First-principles data

crystal  space group  theory  result
Ag3 Ca2 Mg1  P63/mmc  DFT (r2SCAN)  average volume per atom 22.8 Å^3/atom
As2 P1 S1 Y4  P2/m  DFT (r2SCAN)  N(EF) 0.20 per eV per atom
Bi1 Cl1 O2 Sr1  Cmcm  r2SCAN shifted to the HSE06 gap  E_onset (direct absorption, α = 1/μm) 4.97 eV; calculated absorption threshold measured from the band-gap energy 0.48 eV; E_onset (direct absorption, α = 10/μm) 5.23 eV; direct optical absorption coefficient α at λ = 589 nm 0.00 per μm; photovoltaic efficiency limit of a 0.5 μm film from direct optical transitions 0.0 %
CaLa4As5  Immm  r2SCAN+rVV10  unscreened Drude plasma energy 2.28 eV; minimum unscreened plasma energy over polarizations 1.81 eV; lowest volume plasmon energy Ep 10.40 eV; solar absorptance at zero transmittance 67 %; T_lum (film thickness 10 nm) 54 %; spectral extent of optical hyperbolicity 0.00 eV
Ag1 Nb1 O7 Se2  Cmcm  r2SCAN+rVV10  mean Bader charge on silver atoms 0.75 e; mean Bader charge on niobium atoms 2.92 e; mean Bader charge on selenium atoms 2.15 e; mean Bader charge on oxygen atoms -1.14 e
ordered Ba0.5Ca0.5ZrO3  Cmmm  DFT (r2SCAN)  absolute value of the nuclear quadrupole coupling constant of calcium 3.20 MHz; maximum calcium nuclear quadrupole resonance (NQR) frequency 0.655 MHz; EFG tensor eigenvalue Vzz for Zr 3.76 ×10²¹ V/m²; ηQ(Zr) 0.86; absolute value of the nuclear quadrupole coupling constant of zirconium 16.0 MHz; maximum zirconium nuclear quadrupole resonance (NQR) frequency 4.33 MHz
B1 Hf2 Ir4 Ni2  I4/mmm  DFT (r2SCAN)  unscreened plasma frequency 2.81 eV; Fermi velocity vF (rms) 3.23 ×10⁵ m/s; ρ0λ product 21.3 ×10⁻¹⁶ Ω m²; lowest plasma frequency ωp 2.11 eV; ωp,max 3.10 eV; best-axis ρλ 18.2 ×10⁻¹⁶ Ω m²
K2 Na2 Np1 O4  C2/m  DFT (r2SCAN)  absolute value of the spin moment μS at the Np site (SOC included) 2.42 μB
Br2 N2 Sr1  C2/m  r2SCAN+rVV10  EFG tensor eigenvalue Vzz for Sr 2.99 ×10²¹ V/m²; ηQ(Sr) 0.00; absolute value of the nuclear quadrupole coupling constant of strontium 22.1 MHz; maximum strontium nuclear quadrupole resonance (NQR) frequency 3.68 MHz; EFG tensor eigenvalue Vzz for N -11.4 ×10²¹ V/m²; ηQ(N) 0.00
Co3 La3 Sn1  P63/m  DFT (r2SCAN)  EFG tensor eigenvalue Vzz for La -11.4 ×10²¹ V/m²; ηQ(La) 0.07; absolute value of the nuclear quadrupole coupling constant of lanthanum 56.8 MHz; maximum lanthanum nuclear quadrupole resonance (NQR) frequency 12.2 MHz; EFG tensor eigenvalue Vzz for Co 4.34 ×10²¹ V/m²; ηQ(Co) 0.00
F7 H1 I1 Tl1  P-1  DFT (r2SCAN)  average volume per atom 15.2 Å^3/atom
Au4 Zn5  I4/mmm  DFT (r2SCAN)  ε2^inter(0.5 eV) 67; ε2^inter(0.75 eV) 43; ε2^inter(1 eV) 24; ε2^inter(1.25 eV) 19; ε2^inter(1.5 eV) 21; ε2^inter(2 eV) 14
Ti4Nb2Mo  P-1  DFT (r2SCAN)  number of 3d electrons per titanium atom in filled states 2.9; EF-referenced center of mass of the occupied Ti 3d partial DOS -1.25 eV; number of 4d electrons per niobium atom in filled states 4.4; EF-referenced center of mass of the occupied Nb 4d partial DOS -1.72 eV; number of 4d electrons per molybdenum atom in filled states 5.4; EF-referenced center of mass of the occupied Mo 4d partial DOS -1.96 eV
Cs1 O6 Pa2  Fd-3m  DFT (r2SCAN)  magnetic moment per atom 0.11 μ_B/atom
Pu2C3-type La2C3  -  DFT (r2SCAN)  La 5d PDOS at EF (states/eV/La atom) 0.57; La 4f PDOS at EF (states/eV/La atom) 0.12; C 2p PDOS at EF (states/eV/C atom) 0.25
Co1 Ti2 Zn2  I4/mmm  DFT (r2SCAN)  absolute value of the nuclear quadrupole coupling constant of cobalt 25.5 MHz; maximum cobalt nuclear quadrupole resonance (NQR) frequency 4.97 MHz; EFG tensor eigenvalue Vzz for Zn -0.81 ×10²¹ V/m²; ηQ(Zn) 1; absolute value of the nuclear quadrupole coupling constant of zinc 2.39 MHz; maximum zinc nuclear quadrupole resonance (NQR) frequency 0.634 MHz